According to MEAM (force field), tetragonal FeCoNi6 (P4/mmm) (remark: without LO-TO splitting) has a highest phonon wavenumber at q = 0 (without LO–TO splitting) of 309 cm-1. According to DFT (PBE), orthorhombic Sn3SiO8 (Immm) (ε_biax = +0.75% in the (001) plane) has a m_e* of 0.16 m_e. At the r2SCAN meta-GGA level, hexagonal Y2VP2O2 (P-6m2) (at p = 2.5 GPa) shows a V/N of 17.1 Å³ per atom. At the SevenNet-l3i5 (machine-learned potential) level, tetragonal Ba2TiPbO6 (P4/mmm) shows a c44 of 73.16 GPa.